Computed values

[Boltzmann equation in PET-MAD, on a structure that the potential relaxed and DFT didn't] TlAg2Ga3Al4S12 (space group P2_1), temperature: 300: wave-like tunneling fraction of κL at 300 K from the Boltzmann transport equation with a machine learning potential = 46.00 %, four-phonon scattering fraction for heat-carrying phonons at 300 K (BTE, MLIP) = 14.0 %, phonon mean free path at 50% cumulative lattice thermal conductivity at 300 K (BTE, machine-learning potential) = 3.1 nm, phonon thermal conductivity along a at 300 K from the BTE with MLIP force constants = 0.42 W m⁻¹ K⁻¹, phononic thermal conductivity κph parallel to the crystallographic b axis at 300 K from the BTE with a machine learning potential (MLP) = 0.53 W m⁻¹ K⁻¹, lattice thermal conductivity along the c axis at 300 K (BTE, MLIP) = 0.43 W m⁻¹ K⁻¹
[Boltzmann equation in PET-MAD, on a structure that the potential relaxed and DFT didn't] ZnPtO3 (space group R-3), temperature: 300: wave-like tunneling fraction of κL at 300 K from the Boltzmann transport equation with a machine learning potential = 2.81 %, four-phonon scattering fraction for heat-carrying phonons at 300 K (BTE, MLIP) = 12.7 %, phonon mean free path at 50% cumulative lattice thermal conductivity at 300 K (BTE, machine-learning potential) = 47.9 nm, phonon thermal conductivity along a at 300 K from the BTE with MLIP force constants = 12.15 W m⁻¹ K⁻¹, phononic thermal conductivity κph parallel to the crystallographic b axis at 300 K from the BTE with a machine learning potential (MLP) = 12.15 W m⁻¹ K⁻¹, lattice thermal conductivity along the c axis at 300 K (BTE, MLIP) = 6.23 W m⁻¹ K⁻¹
[Boltzmann equation in PET-MAD, on a structure that the potential relaxed and DFT didn't] beryllium orthosilicate (space group I-42d), temperature: 300, grain: 20: wave-like tunneling fraction of κL at 300 K from the Boltzmann transport equation with a machine learning potential = 0.82 %, four-phonon scattering fraction for heat-carrying phonons at 300 K (BTE, MLIP) = 1.9 %, phonon mean free path at 50% cumulative lattice thermal conductivity at 300 K (BTE, machine-learning potential) = 132.1 nm, phonon thermal conductivity along a at 300 K from the BTE with MLIP force constants = 90.40 W m⁻¹ K⁻¹, phononic thermal conductivity κph parallel to the crystallographic b axis at 300 K from the BTE with a machine learning potential (MLP) = 90.40 W m⁻¹ K⁻¹, lattice thermal conductivity along the c axis at 300 K (BTE, MLIP) = 88.92 W m⁻¹ K⁻¹
[Boltzmann equation in PET-MAD, on a structure that the potential relaxed and DFT didn't] lithium metaborate (space group I-42d), temperature: 300: wave-like tunneling fraction of κL at 300 K from the Boltzmann transport equation with a machine learning potential = 2.00 %, four-phonon scattering fraction for heat-carrying phonons at 300 K (BTE, MLIP) = 3.0 %, phonon mean free path at 50% cumulative lattice thermal conductivity at 300 K (BTE, machine-learning potential) = 62.1 nm, phonon thermal conductivity along a at 300 K from the BTE with MLIP force constants = 32.84 W m⁻¹ K⁻¹, phononic thermal conductivity κph parallel to the crystallographic b axis at 300 K from the BTE with a machine learning potential (MLP) = 32.84 W m⁻¹ K⁻¹, lattice thermal conductivity along the c axis at 300 K (BTE, MLIP) = 30.92 W m⁻¹ K⁻¹